compound  case  theory  remark  Ru 3d5/2 core-level binding energy (CLBE, Fermi-level reference, aligned to one measured peak) [eV]  XPS chemical shift of Ru 3d5/2 from the substrate component [eV]  initial-state contribution to the Ru 3d5/2 core-level shift relative to the substrate peak [eV]  final-state relaxation term in BE(Ru 3d5/2) − BE(substrate Ru 3d5/2) [eV]
adsorbate-free Ru (0001) facet  surface Ru atom (bonded to H and 9 Ru, and to C of the adsorbate; level with the adsorbate-free surface's top heavy atom; one of 2 alike) beside intact adsorbed NiCp2, at a coverage of 0.99/nm²  r2SCAN ΔSCF on r2SCAN+rVV10 geometries  its lab check passed, but had no case like this; partly dissociated, with a bond stretched by over 18%  279.72  -0.28  -0.24  -0.04